Within r2SCAN, Zr diffusion along the coincidence interface of Cu(001) with TiN(001) (13:9 supercell match, relative rotation 33.7°, with the strain (1.5% and 1.5%) applied to TiN) (remark: this method missed its lab check; an idealized interface) is found to have a segregation energy from the Cu lattice interior, most stable bulk site as reference (negative = stable segregation) of -1.46 eV.